Calculated properties

Q: What does DFT (r2SCAN) give for Sc2TcAl intermetallic in Fm-3m, #225?
A: The density ρ is 4.96 g/cm3, the decomposition energy (negative if stable) is 33 meV/atom, the cohesive energy (E_coh) is 4.87 eV atom⁻¹ and the density of states at the Fermi level is 0.49 per eV per atom.

Q: What does r2SCAN+rVV10 give for bismuth indium sulfide (BiInS3) in P2_1/m, #11?
A: The density ρ is 5.62 g/cm3, the decomposition energy (negative if stable) is 29 meV/atom and the cohesive energy (E_coh) is 3.46 eV atom⁻¹.

Task: estimate the DFT (r2SCAN) result for Fe4CoNi5 in P4/m.
Answer: density ρ 8.67 g/cm3, decomposition energy (negative if stable) 31 meV/atom, cohesive energy (E_coh) 4.76 eV atom⁻¹ and density of states at the Fermi level 0.43 per eV per atom

Q: What does DFT (r2SCAN) give for samarium iridium oxide (Sm7Ir3O18) in P-1, #2?
A: The density ρ is 8.17 g/cm3 and the decomposition energy (negative if stable) is 69 meV/atom.

Task: estimate the DFT (r2SCAN) result for zirconium tantalum boride (ZrTa2B6) in P6/mmm, #191.
Answer: density ρ 10.09 g/cm3, decomposition energy (negative if stable) 30 meV/atom, cohesive energy (E_coh) 7.35 eV atom⁻¹ and density of states at the Fermi level 0.21 per eV per atom

Q: What does DFT (r2SCAN) give for β-Y2Si2O7 in C2/m?
A: The density ρ is 4.01 g/cm3, the decomposition energy (negative if stable) is -23 meV/atom and the cohesive energy (E_coh) is 6.91 eV atom⁻¹.
In experiments on it, the density is 4.05 g/cm³ (keiviite, monoclinic, thortveitite group).

Task: estimate the DFT (r2SCAN) result for manganese rhodium telluride (MnRhTe) in F-43m, #216.
Answer: density ρ 8.20 g/cm3, decomposition energy (negative if stable) 30 meV/atom, cohesive energy (E_coh) 4.09 eV atom⁻¹ and density of states at the Fermi level 0.43 per eV per atom

Q: What does DFT (r2SCAN) give for MoB in Pnma?
A: The density ρ is 8.57 g/cm3, the decomposition energy (negative if stable) is 41 meV/atom, the cohesive energy (E_coh) is 6.38 eV atom⁻¹ and the density of states at the Fermi level is 0.52 per eV per atom.
As measured, MoB (tetragonal, I41/amd) has a density of 8.77 g/cm³ (X-ray density).

Task: estimate the DFT (r2SCAN) result for hafnium nickel silicide (HfNiSi) in Pnma, #62.
Answer: density ρ 10.18 g/cm3, decomposition energy (negative if stable) -44 meV/atom, cohesive energy (E_coh) 6.14 eV atom⁻¹ and density of states at the Fermi level 0.12 per eV per atom

Q: What does DFT (r2SCAN) give for yttrium gallium aluminum nitride (YGaAlN3) in Cc, #9?
A: The density ρ is 4.92 g/cm3, the decomposition energy (negative if stable) is 104 meV/atom and the cohesive energy (E_coh) is 5.46 eV atom⁻¹.

Task: estimate the DFT (r2SCAN) result for Te7Se2 in P2/c, #13.
Answer: density ρ 5.24 g/cm3, decomposition energy (negative if stable) 38 meV/atom and cohesive energy (E_coh) 2.30 eV atom⁻¹

Q: What does r2SCAN+rVV10 give for indium tin telluride (In2SnTe3) in P3m1, #156?
A: The density ρ is 5.73 g/cm3, the decomposition energy (negative if stable) is 31 meV/atom and the cohesive energy (E_coh) is 3.04 eV atom⁻¹.